We ran SevenNet-0 (machine-learned potential) on a Zn-on-B substitution in AlBSb$_2$ [R3m] (1 in 7) and found that its substitutional energy is -1.33 eV. When a neutral vacant Cd site (site 5 of 6) in Cd$_6$S$_3$Se$_2$Te [Cm] (36-atom cell, from the pure elements) is calculated with LAK (remark: doubtful: it includes the strain energy of another functional's geometry), the defect formation energy is 3.35 eV. When PtPdNi$_2$Ge$_4$ [Pm] is calculated with LDA (VWN), the near-Fermi-level density of states (DOS, window half-width ≈ 0.4 eV) is 0.302 states/eV per atom. When Pd substituting for Cu in IrCoCu2Al4 [Cmm2] (1 in 8) is calculated with LDA (remark: doubtful: it includes the strain energy of another functional's geometry), the substitutional energy is -1.11 eV.